{"compound": "surface dissociation step AlClI* + * → AlI* + Cl* on Al/Co-terminated CoAl(110)", "method": "r2SCAN+rVV10//rev-vdW-DF2", "remark": "the same calculation in rev-vdW-DF2 missed its lab check; a bond is so stretched that an adsorbate may be little more than its pieces; the barrier may be far too high, as the path may not begin at the reactant's lowest pose; the slab's lower magnetic state isn't used", "activation energy (E_a) relative to the adsorbed reactant state [eV]": 1.08}
{"compound": "the reaction MoO(OH)I2* → MoO2I2* + H* on Mo(110)", "method": "optB88-vdW//rev-vdW-DF2", "remark": "the same calculation in rev-vdW-DF2 missed its lab check", "activation energy (E_a) relative to the adsorbed reactant state [eV]": 0.64}